DFT results

Within PBEsol + Landauer transport, N at the Σ7 (321)[-111] symmetric tilt grain boundary in fcc Cu (interstitial, 4.18 solute atoms per nm²) (remark: the same calculation in r2SCAN missed its lab check on pure metals' clean boundaries; may not be converged) is found to have a specific resistance added to the clean boundary's of 0.689 fΩ m², a specific resistance of 0.844 fΩ m², a mean electron reflection probability of 49.1 % and a Landauer conductance per area of 0.5823 ×10¹⁵ S/m². Cl at the Σ9 (114)[11̄0] symmetric tilt grain boundary in fcc Ir (substitutional at Ir site, 0.8 solute atoms/nm²) was studied in LAK + Landauer transport (remark: the same calculation in r2SCAN missed its lab check on pure metals' clean boundaries; a lower structure may exist; may not be converged), where its specific resistance added to the clean boundary's equals 0.025 fΩ m², its specific resistance equals 0.595 fΩ m², its mean electron reflection probability equals 54.5 % and its Landauer conductance per area equals 0.9163 ×10¹⁵ S/m². the bcc W Σ3 (112)[11̄0] coherent twin boundary with Si at the boundary (substitutional at W site, 1.36 solute atoms/nm²) was studied in PBEsol + Landauer transport (remark: the same calculation in r2SCAN missed its lab check on pure metals' clean boundaries; the functionals differ widely on the added resistance; may not be converged), where its specific resistance added to the clean boundary's equals 0.149 fΩ m², its specific resistance equals 1.11 fΩ m², its mean electron reflection probability equals 50.6 % and its Landauer conductance per area equals 0.4550 ×10¹⁵ S/m². Cu at the [11̄0] Σ19 (331) symmetric tilt GB in fcc Al (at interstitial sites, 5.75 atoms nm⁻² of solute) was studied in PBEsol + Landauer transport (remark: the same calculation in r2SCAN missed its lab check on pure metals' clean boundaries; may not be converged), where its specific resistance added to the clean boundary's equals 0.083 fΩ m², its specific resistance equals 0.421 fΩ m², its mean electron reflection probability equals 38.0 % and its Landauer conductance per area equals 0.9026 ×10¹⁵ S/m².